First-principles data

TASK predicts that CaSnBr4 in C2/m, no. 12 has a directional harmonic mean hole mass ⟨1/mh*⟩⁻¹ of 0.848 m0. BLYP gives InS (indium monosulfide) in Pnnm, no. 58 a directional harmonic mean hole mass ⟨1/mh*⟩⁻¹ of 0.571 m0.